Simulation summary

Ti$_3$AlC$_4$ (Pm-3m, #221); DFT (r2SCAN); Ti RMS displacement per axis at 0 K 0.037 Å; Al RMS displacement per axis at 0 K 0.049 Å; C RMS displacement per axis at 0 K 0.052 Å